Calculated properties

[PBEsol on HSE06 geometries] tetragonal GeO2, Hg substituting for Ge (Hg_Ge), charge 0, spin 1, about D2h symmetry, nucleus: O with 3 Ge at 1.87 to 1.91 Å, 4.45 Å from the atom with the most spin, mean of 8 alike: isotropic ¹⁷O hyperfine coupling a = -1.15 MHz, axial ¹⁷O hyperfine coupling b (A∥ = a + 2b) = -1.63 MHz, quadrupole coupling eQVzz/h of ¹⁷O = 7.68 MHz, net spin on the atom (in its Voronoi cell) = 0.018 electrons
[LAK on r2SCAN geometries] BP (F-43m) with Te on 6.25% of the P sites (2.7×10²¹ cm⁻³), periodic array of neutral dopants, at the undoped r2SCAN lattice, no spin-orbit coupling (remark: not checked against measurements): Fermi level above the conduction band edge (undoped host with as many electrons in jellium) = 0.462 eV
[r2SCAN+rVV10] Zr(NEtMe)4 adsorbed on bare wurtzite ZnO(10-10), coverage 0.54 per nm², intact (remark: not checked against measurements): adsorption energy (negative if bound) = -3.97 eV
[G0W0@ωB97X-D3(BJ)//ωB97X-D3(BJ)] gaseous GaMe2(NMe3), name: dimethyl(trimethylamine)gallium (remark: not checked against measurements): binding energy of occupied level 13 (counted from the highest, with levels of like energy grouped) = 20.6 eV, binding energy of occupied level 14 (counted from the highest, with levels of like energy grouped) = 20.9 eV, binding energy of occupied level 15 (counted from the highest, with levels of like energy grouped) = 21.2 eV, binding energy of occupied level 16 (counted from the highest, with levels of like energy grouped) = 23.8 eV, binding energy of occupied level 17 (counted from the highest, with levels of like energy grouped) = 24.0 eV, binding energy of occupied level 18 (counted from the highest, with levels of like energy grouped) = 24.1 eV
[DD-RSH-CAM] Al7GaN8 (space group Cm), Re substituting for Al (Re_Al), an ordered alloy, on the 4b site with 4 N neighbours at a mean 1.89 Å: highest stable charge = 4 e
[PBEsol] NbOI2-type HfOF2 monolayer, in a form with no polar shift, on its own relaxed lattice (remark: not checked against measurements; it has no polar well): energy relative to the polar form = 0.0 meV per 8-atom cell
[r2SCAN] amorphous In-Ga-Zn oxide (In:Ga:Zn = 5:1:6), 12 non-hydroxyl O atoms (those within 4 Å of the defect) at interstitial H (charge -1; as a hydroxyl; nearest metals Zn at 2.4 Å, Zn at 2.4 Å, In at 2.6 Å, In at 2.7 Å and Ga at 3.1 Å) (remark: not checked against measurements; a learned potential made the glass; it may ionize in a larger cell; metals trap two of the electrons, and in HSE06 such forms are almost never as stable as charge +1; without the cell's charged background, about 0.2 eV higher per unit of positive charge): mean initial-state O 1s binding-energy shift (relative to the same atoms without the defect) = -0.08 eV
[r2SCAN+rVV10] a-Si2N2O with 1.7 NH2/nm², 3.4 OH/nm² and 3.4 NH/nm², Cl atom (bonded to Zr; one of 4 alike) of intact adsorbed ZrCl4, coverage 0.85 per nm² (remark: one small patch, and a learned potential made the glass; the surface is metastable, as it has a lower form): bond length Cl-Zr = 2.35 Å, height above the adsorbate-free surface's top heavy atom = 2.6 Å
[r2SCAN molecular dynamics] MoS2, Mo primary knock-on atom (PKA), 2H polytype, bonded to 6 S, 150-atom cell at 0 K, at r2SCAN+rVV10's lattice, kicked along [-1 0.52 0.48 0.11], 36° from pointing at a bonded neighbour, on a line that passes 0.9 Å from the Mo atom 3.0 Å ahead, one trajectory after a recoil of 32.6 eV: potential energy over the perfect crystal's (at 6.96 fs) = 3.84 eV, potential energy over the perfect crystal's (at 9.97 fs) = 7.04 eV, potential energy over the perfect crystal's (at 14.95 fs) = 10.61 eV, potential energy over the perfect crystal's (at 20.73 fs) = 12.20 eV, potential energy over the perfect crystal's (at 31.53 fs) = 15.38 eV, potential energy over the perfect crystal's (at 46.99 fs) = 18.12 eV
[r2SCAN+rVV10//rev-vdW-DF2] adsorbed RuF5 on Ru(0001) with preadsorbed C2H5 at 4.9 per nm², 1.02 nm² cell (remark: the same calculation in rev-vdW-DF2 missed its lab check on clean surfaces; the layer rearranges into a higher form than its reference, and a lower one may exist; the layer has a lower arrangement that the search missed; the search may have missed a lower arrangement of the layer): adsorption energy (negative if bound) = -4.88 eV, change in adsorption energy from the clean surface (positive if weaker) = 0.04 eV
[r2SCAN] C dangling bond with three Si back-bonds where N replaces the C, near an Al2O3/4H-SiC(0001) interface, 1.0 Å into the 4H-SiC from interface 2, the C face, (000-1), of 4H-SiC against Al2O3 (remark: one site in one model; not checked against measurements): passivation reaction energy (negative if exothermic) exchanging atoms with N2 molecules and graphite (Fermi level at mid-gap of 4H-SiC) = -2.97 eV
[r2SCAN] amorphous In-Zn-O with In:Zn = 1:5, Zn atom (bonded to 4 O; 1.92 Å from the defect) at an O vacancy (charge +2; the missing O was bonded to 4 Zn; nearest metals Zn at 1.9 Å, Zn at 2.2 Å, Zn at 2.5 Å, Zn at 2.5 Å and Zn at 3.3 Å) (remark: such values missed their lab check; a learned potential made the glass): quadrupole coupling C_Q of ⁶⁷Zn = -17.2 MHz, field-gradient asymmetry η = 0.31
[r2SCAN] In2O3 in the amorphous phase, In atom (bonded to 4 O; 2.78 Å from the defect) at interstitial H (charge -1; as H on metal; nearest metals In at 1.9 Å, In at 2.8 Å, In at 2.8 Å, In at 3.1 Å and In at 3.5 Å) (remark: not checked against measurements; a learned potential made the glass; usually not the lowest form at this charge; without the cell's charged background, about 0.2 eV higher per unit of positive charge; with the core hole its sign may differ): initial-state In 1s binding-energy shift (relative to its element's mean in the defect-free film) = 0.29 eV, initial-state In 1s binding-energy shift (relative to the same atom without the defect) = -0.05 eV
[r2SCAN] SiTi (space group Pnma), Mg substituting for Si (Mg_Si): Bader charge of Mg = 1.25 e, magnetic moment of Mg = 0 μB, relaxation volume = 7.8 Å³, shortest Mg-Si distance = 2.48 Å, shortest Mg-Ti distance = 2.62 Å
[r2SCAN+rVV10 on r2SCAN geometries] excess Ni atom in non-crystalline InGaZnO4, charge +3, mean over cells (remark: not checked against measurements; a learned potential made the glass; an electronic state is unsure; charge or spin leaves the guest in some cells): barrier to migrate 10 Å from its lowest site = 2.89 eV
[HISS] oxygen vacancy near the interface of germanium (001) with GeO2, 4.8 Å into the amorphous GeO2 from interface 1, at a site bonded to 2 Ge, Fermi level at the VBM of Ge, against O2 molecules (remark: one site in one model; not checked against measurements): formation energy (charge +1) = 4.16 eV, formation energy (charge 0) = 3.92 eV, formation energy (charge -1) = 5.52 eV
[HSE06] monoclinic ZrO2 (space group P21/c), Cd on Zr's site, charge -1, spin 1/2, about C1 symmetry, nucleus: Cd with 7 O at 2.16 to 2.48 Å, part of the defect, 2.48 Å from the atom with the most spin (remark: this charge is never the stable one; the isotropic part lacks core polarization): isotropic ¹¹¹Cd hyperfine coupling a = 132 MHz, axial ¹¹¹Cd hyperfine coupling b (A∥ = a + 2b) = -10.9 MHz
[binary-encounter-Bethe (BEB) theory on G0W0 levels//ωB97X-D3(BJ)] gaseous SeBr(NH2), name: amidobromoselenium (remark: not checked against measurements): electron energy at the peak of the ionization cross section = 62 eV
[LAK + Landauer transport] Cu-doped Σ5 (001) twist grain boundary of bcc Mo, substituting for Mo, 2.01 solute atoms per nm² (remark: the same calculation in r2SCAN missed its lab check on pure metals' clean boundaries; may not be converged): specific resistance added to the clean boundary's = -0.030 fΩ m², specific resistance = 1.16 fΩ m², mean electron reflection probability = 58.2 %, Landauer conductance per area = 0.5002 ×10¹⁵ S/m²
[r2SCAN-D4/SMD//B3LYP-D4 with no outer waters and a literature proton hydration energy] deprotonation of aqueous [Ag(NO3)(H2O)3] to give [Ag(NO3)(OH)]⁻, 2 H2O and H⁺, ligand, in any protonation state: nitrate (remark: the same calculation in ωB97M-V/SMD missed its lab check; the method's mean absolute error on like measurements is 4.0 log units): pKa at 25 °C = 8.7
[r2SCAN] monoclinic HfO2, Si–Nb defect pair (Si_Hf–Nb_Hf), in its lowest form at each charge (remark: the supercell may bias an open shell's anisotropy; not checked against measurements): lowest principal value of the elastic dipole (positive if it expands the crystal) (charge -1, Fermi level at the valence band top) = -19.9 eV, middle principal value of the elastic dipole (positive if it expands the crystal) (charge -1, Fermi level at the valence band top) = -4.6 eV, highest principal value of the elastic dipole (positive if it expands the crystal) (charge -1, Fermi level at the valence band top) = 2.6 eV
[r2SCAN] zircon-type HfO4Si, P–B defect pair (P_Si–B_Si), charge 0, Cs symmetry, local vibrational mode: the 5th highest of 6, in a phonon gap: share of the mode's kinetic energy (on the defect's B) = 0.68, share of the mode's kinetic energy (on an O 1.51 Å from the defect's B, the highest in share of 4 such) = 0.08, share of the mode's kinetic energy (on an O 1.51 Å from the defect's B, the 2nd highest in share of 4 such) = 0.04, share of the mode's kinetic energy (on an O 1.51 Å from the defect's B, the 3rd highest in share of 4 such) = 0.03, share of the mode's kinetic energy (on an O 1.51 Å from the defect's B, the 4th highest in share of 4 such) = 0.03, angle of the motion from the c axis (for the defect's B) = 78 degrees
[r2SCAN on HSE06 geometries] GaInO4Zn (space group P2/m), N interstitial defect (N_i), Ga and Zn ordered in rows, charge 0, spin 1/2, about Cs symmetry, nucleus: N with 1 O at 1.34 Å, 1 Ga at 1.91 Å and 1 In at 2.18 Å, part of the defect and with the most spin: quadrupole coupling eQVzz/h of ¹⁴N = -5.10 MHz, net spin on the atom (in its Voronoi cell) = 0.739 electrons
[r2SCAN on HSE06 geometries] cubic InP (space group F-43m), In antisite on the P site (In_P), charge +2, spin 1, about C3v symmetry, nucleus: P with 4 In at 2.52 to 2.57 Å, 4.3 Å from the atom with the most spin, mean of 6 alike (remark: the ground state is unsure; the isotropic part lacks core polarization): isotropic ³¹P hyperfine coupling a = 29.9 MHz, axial ³¹P hyperfine coupling b (A∥ = a + 2b) = 11.1 MHz
[LDA] bilayer of GaSe-type GaInS2 (S-In-Ga-S from the bottom) on GaSe-type GaInS2 (S-Ga-In-S from the bottom) in AbbA AccA stacking, sites lettered from the bottom, anions in capitals (remark: not checked against measurements): energy relative to AbbA BaaB stacking = 57.41 meV per unit cell, interlayer spacing between the facing atomic planes = 3.581 Å
[RPBE//rev-vdW-DF2] reaction IrCl(CO)3* → Ir(CO)3* + Cl* on Si-terminated IrSi(011) (axes b < a < c) precovered with 3.8 N(CH3)2 per nm², 1.57 nm² cell (remark: any barrier to entering the layer is left out): energy of the transition state relative to the gas-phase reactant = 0.53 eV
[LDA on rescaled PBEsol geometries] W(301) (space group Im-3m), unreconstructed, vicinal to (100) (remark: not checked against measurements): work function = 4.4 eV; vs experiment: W (Im-3m): work function 4.6 eV
[r2SCAN] Be (space group P6_3/mmc), in tension along [2-1-10], other stresses relaxed: distance between the Be-Be neighbours that the load stretches most (at 12.5% tensile strain) = 2.546 Å, distance between the Be-Be neighbours that the load stretches most (at 13.8% tensile strain) = 2.574 Å, distance between the Be-Be neighbours that the load stretches most (at 14.4% tensile strain) = 2.588 Å
[harmonic transition-state theory on r2SCAN+rVV10//rev-vdW-DF2] CH3CH2OH* dissociation to CH3CHOH* and H* on Rh(111) with 1.9 preadsorbed methylcyclopentadienyl groups per nm², 1.57 nm² cell (remark: the same calculation in rev-vdW-DF2 missed its lab check on clean surfaces' barriers; the slab's lower magnetic state isn't used): log10 of the forward rate constant in s⁻¹ (200 °C) = 7.3, log10 of the forward rate constant in s⁻¹ (300 °C) = 8.3, log10 of the forward rate constant in s⁻¹ (400 °C) = 9.0, log10 of the backward rate constant in s⁻¹ (300 °C, per site at unit coverages) = 6.4
[HSE06] substitutional Al on an Zn site near the amorphous Al2O3/amorphous InGaZn4O7 interface, 0.0 Å into the amorphous Al2O3 from interface 2, at a site bonded to 3 O, Fermi level at the VBM of amorphous InGaZn4O7, against fcc Al and hcp Zn (remark: one site in one model; a hybrid's energy for a metal is a doubtful reference; not checked against measurements): formation energy (charge +1) = -4.90 eV
[DD-PBE0 on HSE06 geometries] tetragonal O3SrTi, Co substituting for Ti (Co_Ti), charge -1, spin 2, about C1 symmetry, nucleus: O with 1 Ti at 1.87 Å, 1 Co at 2.01 Å and 4 Sr at 2.68 to 2.80 Å, 2.01 Å from the atom with the most spin, mean of 4 alike (remark: the ground state is unsure; some of the distortion may be the host's own): isotropic ¹⁷O hyperfine coupling a = -15.5 MHz, axial ¹⁷O hyperfine coupling b (A∥ = a + 2b) = -3.24 MHz, quadrupole coupling eQVzz/h of ¹⁷O = -1.72 MHz, net spin on the atom (in its Voronoi cell) = 0.085 electrons
[LDA on r2SCAN+rVV10 geometries] Pca2_1 Hf0.5Zr0.5O2(001) ferroelectric capacitor with RuAl(110) top and bottom electrodes in short circuit, 8 cation planes thick, ordered alloy, CsCl-type RuAl strained to fit the film, abrupt single-domain model, polarization counted from cubic fluorite, with 1/2 O removed for each outermost cation at its top interface, polarized away from the top interface (remark: not checked against measurements): shift of the top interface's electron barrier from the stoichiometric interface's = -0.21 eV